First-principles data

CI(ads) → C(ads) + I(ads) on Ru(0001) | harmonic transition-state theory on r²SCAN+rVV10//rev-vdW-DF2 (remark: the same calculation in rev-vdW-DF2 missed its lab check on barriers; no saddle was found on the path) | log10 of the forward rate constant in s⁻¹ (200 °C): 13.0 | log10 of the forward rate constant in s⁻¹ (300 °C): 13.1 | log10 of the forward rate constant in s⁻¹ (400 °C): 13.1 | log10 of the backward rate constant in s⁻¹ (300 °C, per site at unit coverages): -5.6
amorphous SiO2 with 4.1 OH per nm², carrying the product of O-H* + Mo(C6H6)2 → O-Mo(C6H6)(C6H6·H)*, reaction Mo(C6H6)(C6H6·H)* + H2 → MoH(C6H6)(C6H6·H)* + H* (with that H on an atom that held the fragment, and then MoC12H14 leaves to the gas), surface cell area 1.45 nm² | optB88-vdW//r²SCAN+rVV10 (remark: not checked against measurements; a lower path may exist; one patch of a glass that a learned potential made; the precursor's own reaction is doubtful; the slab has a lower form) | activation barrier (from the adsorbed state): 0.68 eV | transition-state energy (relative to the separated reactants): 0.57 eV
indium gallium zinc oxide (No. 10), Ga vacancy, Ga and Zn ordered in rows, charge -2, spin 1/2, about Cs symmetry, nucleus: Ga with 5 O at 1.82 to 2.18 Å, 3.92 Å from the atom with the most spin, mean of 2 alike | DD-PBE0 on HSE06 geometries (remark: this charge is never the stable one; a lower, rearranged state exists; the state is in doubt) | quadrupole coupling eQVzz/h of ⁶⁹Ga: -15.9 MHz | net spin on the atom (in its Voronoi cell): 0.001 electrons